tetragonal iridium oxide (P4₂/mnm, No. 136), Bi on the Ir site, rich limits set by the pure elements or spontaneous vacancies, ignoring other compounds; DFT-r2SCAN (remark: not checked against measurements); solution energy of Bi under Ir-rich conditions, relative to bulk Bi: 0.95 eV; solution energy of Bi under O-rich conditions, relative to bulk Bi: -1.91 eV
ZrB₂ (zirconium diboride) (P6/mmm), Mn_Zr defect; RPBE on r²SCAN geometries (remark: not checked against measurements; may not be converged with the cell's size); Mn impurity formation energy, referenced to bulk Mn and bulk Zr: 3.17 eV
TaSi₂ (tantalum disilicide) (P6₂22), Ir_Si defect, chemical-potential range limited by precipitation of the pure elements or by vacancies forming spontaneously, without other compounds as competing phases; RPBE on r²SCAN geometries (remark: not checked against measurements); solution energy of Ir under Ta-rich conditions, relative to bulk Ir: 0.11 eV; solution energy of Ir under Si-rich conditions, relative to bulk Ir: 0.77 eV
an extra Pt atom in amorphous Ti42Si8N50, relaxed from the largest voids, mean over sites; DFT-r2SCAN (remark: not checked against measurements; a learned potential made the glass; the glass settled further at some sites); solution energy relative to bulk Pt: -0.66 eV
NbSi₂ (niobium disilicide) (P6₂22), Ti_Nb defect, chemical-potential range limited by precipitation of the pure elements or by vacancies forming spontaneously, without other compounds as competing phases; RPBE on r²SCAN geometries (remark: not checked against measurements); solution energy of Ti under Nb-rich conditions, relative to bulk Ti: -0.03 eV; solution energy of Ti under Si-rich conditions, relative to bulk Ti: -1.61 eV
PtAl₂ (platinum dialuminide) (Fm3̄m), Be_Pt defect, chemical-potential range limited by precipitation of the pure elements or by vacancies forming spontaneously, without other compounds as competing phases; PBEsol on r²SCAN geometries (remark: not checked against measurements); solution energy of Be under Pt-rich conditions, relative to bulk Be: 2.71 eV; solution energy of Be under Al-rich conditions, relative to bulk Be: 0.11 eV
NbB₂ (niobium diboride) (P6/mmm), W_Nb defect; RPBE on r²SCAN geometries (remark: not checked against measurements); W impurity formation energy, referenced to bulk W and bulk Nb: 1.93 eV
Ta2N (P-31m), In on Ta's site, rich limits set by the pure elements or spontaneous vacancies, ignoring other compounds; DFT-r2SCAN (remark: not checked against measurements); solution energy of In under Ta-rich conditions, relative to bulk In: 3.24 eV; solution energy of In under N-rich conditions, relative to bulk In: 1.69 eV
Re (rhenium) (P6₃/mmc), Rh_Re defect; PBEsol on r²SCAN geometries (remark: not checked against measurements); solution energy of Rh relative to bulk Rh: -0.52 eV
Ta₂C (tantalum hemicarbide) (P3̄m1), In_Ta defect, chemical-potential range limited by precipitation of the pure elements or by vacancies forming spontaneously, without other compounds as competing phases; optB86b-vdW on r²SCAN geometries (remark: not checked against measurements); solution energy of In under Ta-rich conditions, relative to bulk In: 3.33 eV; solution energy of In under C-rich conditions, relative to bulk In: 2.34 eV
amorphous La₂Si₂O₇ with one added Ir atom, q = +3, E_F = E_g/2 above the VBM, average of the lowest-energy sites of all cells; DD-PBE0 on r²SCAN geometries (remark: not checked against measurements; a learned potential made the glass); solution energy referenced to the isolated Ir atom: -2.52 eV
amorphous GeSe with one added Ir atom, q = +2, E_F = E_g/2 above the VBM, average of the lowest-energy sites of all cells; r²SCAN+rVV10 on r²SCAN geometries (remark: not checked against measurements; a learned potential made the glass; charge or spin leaves the guest in some cells); solution energy relative to bulk Ir: -0.19 eV; solution energy referenced to the isolated Ir atom: -7.77 eV
ZrC (zirconium monocarbide) (Fm3̄m), Taᵢ defect; RPBE on r²SCAN geometries (remark: not checked against measurements); solution energy of Ta relative to bulk Ta: 8.26 eV
AlIr (Pm3̄m), Na_Ir defect; optB86b-vdW on r²SCAN geometries (remark: not checked against measurements); Na impurity formation energy, referenced to bulk Na and bulk Ir: 2.63 eV
TiRu (Pm3̄m), Ta_Ru defect; optB86b-vdW on r²SCAN geometries (remark: not checked against measurements); Ta impurity formation energy, referenced to bulk Ta and bulk Ru: 1.70 eV
an extra Na atom in amorphous Ni50Ta50, relaxed from the largest voids, mean over sites; RPBE on r²SCAN geometries (remark: not checked against measurements; a learned potential made the glass); solution energy relative to bulk Na: 3.24 eV; dissolution energy at the saddle point of the lowest-barrier hop, relative to bulk Na: 4.82 eV
WSi₂ (tungsten disilicide) (I4/mmm), Osᵢ defect; DFT-r2SCAN (remark: not checked against measurements; may not be converged with the cell's size); solution energy of Os relative to bulk Os: 6.55 eV
amorphous Hf₄₁Si₁₁N₄₈ with one added Mg atom, starting positions at the largest voids, after relaxation, mean over sites; DFT-r2SCAN (remark: not checked against measurements; a learned potential made the glass); solution energy relative to bulk Mg: 0.47 eV
TiSi (titanium monosilicide) (Pnma), Niᵢ defect; DFT-r2SCAN (remark: not checked against measurements); solution energy of Ni relative to bulk Ni: 1.42 eV
IrSi (iridium monosilicide) (Pnma), Co_Ir defect, chemical-potential range limited by precipitation of the pure elements or by vacancies forming spontaneously, without other compounds as competing phases; PBEsol on r²SCAN geometries (remark: not checked against measurements); solution energy of Co under Ir-rich conditions, relative to bulk Co: 0.32 eV; solution energy of Co under Si-rich conditions, relative to bulk Co: -1.13 eV
OsAl (Pm-3m), Sn on Al's site; DFT-r2SCAN (remark: not checked against measurements); Sn impurity formation energy, referenced to bulk Sn and bulk Al: 1.92 eV
ZrSi₂ (zirconium disilicide) (Cmcm), Inᵢ defect; RPBE on r²SCAN geometries (remark: not checked against measurements; it pushes an atom of Si off its site); solution energy of In relative to bulk In: 3.90 eV
Ti₂CN (I4₁/amd), Auᵢ defect, ordered phase of the alloy; DFT-r2SCAN (remark: not checked against measurements; it pushes an atom of C off its site); solution energy of Au relative to bulk Au: 10.48 eV
NbC (niobium(IV) carbide) (Fm3̄m), Gaᵢ defect; DFT-r2SCAN (remark: not checked against measurements; it pushes an atom of C off its site); solution energy of Ga relative to bulk Ga: 7.56 eV